When a Ga atom (bonded to 4 O; 3.44 Å from the defect) at interstitial H (charge -1; as a hydroxyl; nearest metals Zn at 2.5 Å, Zn at 2.6 Å, In at 2.6 Å, In at 2.8 Å and Ga at 2.9 Å) in amorphous-phase InGaZnO4 is calculated with HSE06 on r²SCAN geometries (remark: such values missed their lab check; a learned potential made the glass; metals trap two of the electrons, and in HSE06 such forms are almost never as stable as charge +1; includes a lasting rearrangement of the glass), the quadrupole coupling C_Q of ⁷¹Ga is -14.5 MHz.

When a Ga atom (bonded to 5 O; 3.93 Å from the defect) at interstitial H (charge +1; as a hydroxyl; nearest metals Ga at 2.5 Å, Ga at 2.7 Å, Ga at 2.8 Å, Ga at 2.8 Å and Ga at 2.8 Å) in amorphous-phase Ga2O3 is calculated with HSE06 on r²SCAN geometries (remark: such values missed their lab check; a learned potential made the glass; the sign means little, as η is near 1), the quadrupole coupling C_Q of ⁷¹Ga is 11.4 MHz.